Calculated properties

compound, space group, case, method, remark, formation energy [eV/atom]
ZrTa2Fe3 intermetallic, "P4/mmm, No. 123", in the ferromagnetic phase, DFT-PBEsol, -, -0.2
rubidium potassium cadmium oxide (RbKCdO2), "I4mm, No. 107", -, revTPSS, -, -1.0
sodium fluoride (NaF5), "I41/amd, No. 141", -, optB88-vdW, -, -1.1
lanthanum manganese aluminum oxide (La2MnAlO6), "P4/mmm, No. 123", -, LAK, doubtful: it includes the strain energy of another functional's geometry, -3.3